CH3F adsorbed on Si-terminated ZrSi2(021) (axes c < a < b) by RPBE//rev-vdW-DF2 (remark: the same calculation in rev-vdW-DF2 missed its lab check) -> binding energy to the surface (negative if bound) 0.13 eV, formation energy taking CH₄(g), HF(g) and H₂(g) as reference states 1.33 eV
clean m-HfO₂(001), O atom (in C6H15O3Si; bonded to C and Si, and to Hf of the surface; O-C 1.45 Å, O-Si 1.63 Å, O-surface Hf 2.68 Å) of reacted Si(OEt)4 (split into C6H15O3Si (on Hf and O) and C2H5O (on Hf)), coverage 0.95 per nm² by r2SCAN ΔSCF on r2SCAN+rVV10 geometries (remark: not checked against measurements; the surface is metastable, as it has a lower form; other products may be lower) -> O 1s CLS (ref. O bonded to C and Si in Si(OEt)4 gas) 1.21 eV, initial-state part of the O 1s shift (relative to O bonded to C and Si in gaseous Si(OEt)4) 2.48 eV, final-state (screening) part of the O 1s shift (relative to O bonded to C and Si in gaseous Si(OEt)4) -1.27 eV
amorphous In-Zn-O with In:Zn = 1:2, O atom (bonded to 4 Zn; 3.49 Å from the defect) at an O vacancy (charge 0; the missing O was bonded to 1 In and 3 Zn; nearest metals Zn at 1.7 Å, In at 2.4 Å, Zn at 2.4 Å, Zn at 2.7 Å and Zn at 3.0 Å) by HSE06 on r2SCAN geometries (remark: such values missed their lab check; a learned potential made the glass) -> ¹⁷O QCC (C_Q) -3.02 MHz
O-deficient site (V_O) with added H close to the a-HfO₂/a-SiO₂ interface, 5.5 Å into the amorphous SiO2 from interface 1 by TASK (remark: one site in one model; a metastable level in HSE06; the same calculation in HSE06 missed its lab check) -> thermodynamic charge-state transition energy (+1/0) measured from the valence band top of amorphous HfO₂ 4.32 eV